## bare W(110), ordered monolayer of the thiol C12H26S (R-SH → RS* + ½ H2, R = dodecyl), 4.72 molecules per nm², 1 per cell
r²SCAN+rVV10 on rev-vdW-DF2 geometries results
remark: this kind of calculation missed its lab check; such changes were mostly too negative
change in work function after coating (Δφ): -2.40 eV

## bare anatase TiO2(101), ordered monolayer of the phosphonic acid C11H25O4P (R-PO(OH)2 → RPO3H* + H*, R = 11-hydroxyundecyl, H* on a surface anion), 3.45 molecules per nm², 2 per cell
BEEF-vdW on rev-vdW-DF2 geometries results
remark: this kind of calculation missed its lab check; such changes were mostly too negative
Φ_coated − Φ_uncoated (step in E_vac at zero band bending): -1.57 eV